Calculated properties

[HSE] ZnO, substitutional Mn on the Zn site (Mn_{Zn}), charge +1, spin 2, about Cs symmetry, nucleus: Zn with 4 O at 1.95 to 2.00 Å, 3.28 Å from the atom with the most spin (remark: the isotropic part lacks core polarization): isotropic ⁶⁷Zn hyperfine coupling a = 1.20 MHz, axial ⁶⁷Zn hyperfine coupling b (A∥ = a + 2b) = 0.18 MHz